DFT results

PBEsol ΔSCF on r2SCAN geometries run on 4H-SiC, iridium interstitial defect, 4H polytype, charge -1, atom: Ir with 4 C at 2.02 to 2.24 Å and 6 Si at 2.15 to 2.59 Å, part of the defect (remark: such values missed their lab check, which had only other elements; the frozen core may make Ir's shifts too large) finished: core-level Ir 4f binding-energy shift (relative to Ir on Si's site at charge +1) = -2.33 eV